Calculated properties

When CsInSe (space group C2/m) is calculated with DFT (r2SCAN), the ⟨dNN⟩ (In site, 3-fold coordination) is 2.860 Å. When PtAu2Zn (space group P4/mmm) is calculated with hybrid DFT (HSE06), the elastic stiffness coefficient c33 is 225.6 GPa, the elastic stiffness coefficient c44 is 83.78 GPa, the Poisson's ratio νH in the Hill approximation is 0.344, the longitudinal acoustic velocity (polycrystalline average) is 3.815 km/s, the polycrystalline transverse sound velocity is 1.859 km/s and the θD^el is 247.0 K.